Calculated properties

Within PBEsol molecular dynamics, one impact of a neutral 25 eV F atom on bare Cu(111) slab (0° incidence along the surface normal, b = 0.71 Å and b = 1.90 Å for two top-layer Cu atoms, Ts = 0 K) (remark: not checked against measurements; one trajectory, not a mean) is found to have a kinetic energy of the reflected F of 6.31 eV and a share of its energy that the reflected F keeps of 25.2 %.